First-principles data

Crystal	Symmetry	System	Method	Result
orthorhombic ordered Sc₀.₅Ga₀.₅N	No. 38	constrained to the ScInN₂ lattice	HSE06	nearest-neighbor distance averaged over all atoms 2.148 Å; average Ga-site bond length (6 nearest neighbors) 2.266 Å
trigonal Al₂Hf₄CF	No. 164	constrained to the Hf₄Al₂CN lattice	r2SCAN	nearest-neighbor distance averaged over all atoms 2.447 Å; average F-site bond length (6 nearest neighbors) 2.381 Å